Computed values

## D022 TiAl3
EAM (force field) results
remark: doubtful: it relaxed to a cell whose proportions differ from the given one's by over 8%
volume: 17.1 Å³/atom